Computed values

1. trigonal Fr2H6MnNa in P-3m1, No. 164: HSE06 hybrid DFT computed band gap 2.46 eV
2. V2Se3 in C2/m: HSE06 hybrid DFT computed band gap 0.31 eV
3. triclinic Cu3Nb14S24 in P1, No. 1: r2SCAN meta-GGA computed band gap 0.00 eV
4. orthorhombic MgSe in Pmmn, No. 59: HSE06 hybrid DFT computed band gap 3.62 eV [experimental value: MgSe (zinc blende, F-43m): band gap 4.05 eV (300 K)]
5. tetragonal CrCu2O8Sr2Y in P4/mmm, No. 123: HSE06 hybrid DFT computed band gap 0.42 eV
6. rhombohedral Ga2MgO6Sn in R3, No. 146: HSE06 hybrid DFT computed band gap 4.30 eV
7. CsNaSnBr6 in P312: HSE06 hybrid DFT computed band gap 3.21 eV
8. GaPuCl5 in C2/c: HSE06 hybrid DFT computed band gap 0.87 eV
9. monoclinic Au3Ga2In2 in C2/m, No. 12: r2SCAN meta-GGA computed band gap 0.00 eV
10. Sr2CuRuO6 in C2/m: HSE06 hybrid DFT computed band gap 1.35 eV
11. tetragonal Ca2N2Pt in I4/mmm, No. 139: HSE06 hybrid DFT computed band gap 1.01 eV
12. trigonal Cu2ErO4Tb in P-3m1, No. 164: HSE06 hybrid DFT (remark: 4f levels left out) computed band gap 3.94 eV